| Formula | Space group | Case | Functional | Remark | Anisotropic component (A∥ − A_iso)/2 of the ⁹¹Zr hyperfine tensor [MHz] |
|---|---|---|---|---|---|
| polar orthorhombic HfO₂ | No. 29 | nitrogen–zirconium defect pair (N(O)–Zr(Hf)), charge 0, spin 1/2, on the O site with 3 Hf at a mean 2.10 Å, about C1 symmetry, nucleus: Zr with 6 O at 2.04 to 2.24 Å and 1 N at 2.19 Å, part of the defect, 2.19 Å from the atom with the most spin | r2SCAN on HSE06 geometries | the electron may be partly the host's own; the isotropic part lacks core polarization; in a test radical the isotropic part was over 25% off the all-electron value | -0.78 |
| ordered Hf₀.₅Zr₀.₅O₂ | No. 7 | fluorine–titanium defect pair (F(O)–Ti(Hf)), polar orthorhombic phase, Hf and Zr in alternate (001) planes, charge -1, spin 1, on the O site with 2 Hf and 1 Zr at a mean 2.11 Å, about C1 symmetry, nucleus: Zr with 7 O at 2.05 to 2.26 Å, 3.89 Å from the atom with the most spin | DD-PBE0 on HSE06 geometries | hardly checked against measurements for such a metal; the isotropic part lacks core polarization | -0.25 |
| baddeleyite (O₂Zr) | - | nickel substitutional on zirconium, charge +1, spin 1/2, about C1 symmetry, nucleus: Zr with 7 O at 2.04 to 2.42 Å, 2.42 Å from the atom with the most spin | HSE | hardly checked against measurements for such a metal; a lower, rearranged state exists; the isotropic part lacks core polarization | 0.28 |
| zircon (O₄SiZr) | - | fluorine substitutional on oxygen, charge 0, spin 1/2, about Cs symmetry, nucleus: Zr with 7 O at 2.12 to 2.34 Å, with the most spin | PBEsol on HSE06 geometries | hardly checked against measurements for such a metal; this charge is never the stable one; the orbital term is left out, and may be large; the isotropic part lacks core polarization | 18.1 |